Computed values

diamond-cubic Ge (Fd-3m), Ga on Ge's site next to a vacancy of Ge, at the measured lattice, charge -1 | r2SCAN (remark: the ground state's spin is unsure) | Bader charge of one Ge atom 2.7 Å from the defect center: 0.00 e | mean Bader charge on 2 Ge atoms at 2.8 Å from the defect centre: 0.03 e | mean Bader charge on 3 Ge atoms at 3.0 Å from the defect centre: -0.11 e | mean Bader charge on 2 Ge atoms at 4.0 Å from the defect centre: 0.00 e | mean Bader charge on 2 Ge atoms at 4.1 Å from the defect centre: -0.01 e | Bader charge of one Ge atom 4.2 Å from the defect center: -0.03 e
interstitial Ge in amorphous Ru50Ti50, initially placed in the largest voids and relaxed, averaged over sites | r2SCAN (remark: a learned potential made the glass) | q_Bader(Ge) at the lowest-barrier saddle point: -0.81 e | volume of the Bader basin of Ge at the easiest hop's saddle: 17.6 Å3 | Ge magnetic moment at the saddle point of the easiest hop: 0 Bohr magnetons | closest-atom distance from Ge at the transition state of the lowest-barrier diffusion hop: 2.37 Å
hexagonal lanthanum oxide (P-3m1), Ge–N defect pair (Ge_La–N_O), charge +2, on the O site with 4 La at 2.37 to 2.45 Å, atom: Ge with 3 O at 1.79 to 1.81 Å and 1 N at 1.86 Å, part of the defect | r2SCAN | ground-state Bader charge of Ge: 2.24 e
uncovered (100) face of Si0.5Ge0.5, reconstructed into asymmetric dimers with primitive (2×2) periodicity, surface Ge atom (bonded to 2 Ge, and to O of the adsorbate; 0.1 Å above the adsorbate-free surface's top heavy atom) beside reacted H2O2 (split into OH (on Ge and Si) and OH (on Si)), adsorption density 0.82 nm⁻² | r2SCAN on r2SCAN+rVV10 geometries (remark: one random arrangement of the alloy; other products may be lower) | ground-state Bader charge of Ge: 0.44 e | Bader charge on core-ionised Ge, counting the hole's positive charge: 0.33 e